DFT results

Task: estimate the DFT (r2SCAN) result for ScCu2Si2 (space group I4/mmm).
Answer: volume per atom 14.5 Å³ per atom

Task: estimate the r2SCAN+rVV10 result for Sr2Ga2O5 (space group Pbca).
Answer: volume per atom 13.8 Å³ per atom

Q: What does DFT (r2SCAN) give for ordered Hf0.5Ti0.5N (space group C2/m, #12)?
A: The volume per atom is 10.7 Å³ per atom.

Q: What does r2SCANh give for ordered Ba0.125Sr0.875Cu2SiSe4 (space group I222, #23)?
A: The volume per atom is 23.8 Å³ per atom.